DFT results

Within SCAN+rVV10, Sb₃TeS (P2/c, No. 13) (superlattice, 2/2 stacking) is found to have a N(E) within ~0.4 eV of EF of 0.398 states/eV per atom.
TaNbFe₂Ni₄ (P4/mmm, No. 123) (superlattice, 1/1 stacking) was studied in SCAN, where its N(E) within ~0.4 eV of EF equals 0.554 states/eV per atom, its spin polarization ratio near the Fermi energy equals -70.11 % and its largest on-site spin moment equals 1.741 μB.
CoPtCu (C2/m, No. 12) was studied in DFT-r2SCAN, where its N(E) within ~0.4 eV of EF equals 0.681 states/eV per atom, its spin polarization ratio near the Fermi energy equals -56.14 % and its largest on-site spin moment equals 2.020 μB.
Within v2-sregTM, Hf₄In (Immm, No. 71) is found to have a N(E) within ~0.4 eV of EF of 0.990 states/eV per atom.
SrAu₂Sn₂ (P4/nmm, No. 129) was studied in OFR2, where its N(E) within ~0.4 eV of EF equals 0.422 states/eV per atom.
Within DFT-PBEsol, BaSrNi₆ (R-3m, No. 166) (superlattice, 2/2 stacking) is found to have a N(E) within ~0.4 eV of EF of 1.235 states/eV per atom and a largest on-site spin moment of 0.116 μB.
MgHf2 (R-3m) was studied in DFT-HSE06, where its N(E) within ~0.4 eV of EF equals 0.415 states/eV per atom.
YbPdPtPb (P4/mmm, No. 123) (superlattice, 3/3 stacking) was studied in DFT-PBEsol (remark: doubtful: two programs disagree under PBEsol), where its N(E) within ~0.4 eV of EF equals 0.493 states/eV per atom.
SrNi2Ge (Pmmn) was studied in MS-B86bl (remark: doubtful: the average over energy may be far from the value at the Fermi level itself, and can even change the other way), where its N(E) within ~0.4 eV of EF equals 0.485 states/eV per atom.
Within SCAN+rVV10, HfVTe₄ (P-3m1, No. 164) (superlattice, 1/1 stacking) is found to have a N(E) within ~0.4 eV of EF of 0.509 states/eV per atom, a spin polarization ratio near the Fermi energy of 55.51 % and a largest on-site spin moment of 1.822 μB.
Within SG4, ZnSnTe₂ (P-3m1, No. 164) (superlattice, 3/3 stacking) is found to have a N(E) within ~0.4 eV of EF of 0.255 states/eV per atom.
body-centered cubic gold was studied in DFT-PBEsol, where its N(E) within ~0.4 eV of EF equals 0.277 states/eV per atom, its stiffness matrix element C11 equals 168.1 GPa, its stiffness matrix element C12 equals 178.2 GPa and its stiffness matrix element C44 equals 72.52 GPa.
Within BEEF-vdW, TaIr₂Co (Ama2, No. 40) is found to have a N(E) within ~0.4 eV of EF of 0.675 states/eV per atom.
Within DFT-r2SCAN, MoWB₄ (R-3m, No. 166) (superlattice, 2/2 stacking) is found to have a N(E) within ~0.4 eV of EF of 0.275 states/eV per atom.
SrNiS₃ (P6₃/mmc, No. 194) was studied in v2-sregTM (remark: doubtful: the average over energy may be far from the value at the Fermi level itself, and can even change the other way), where its N(E) within ~0.4 eV of EF equals 0.441 states/eV per atom.
IrCd₂Sn₂ (Aea2, No. 41) (superlattice, 1/1 stacking) was studied in DFT-HSE06, where its N(E) within ~0.4 eV of EF equals 0.409 states/eV per atom.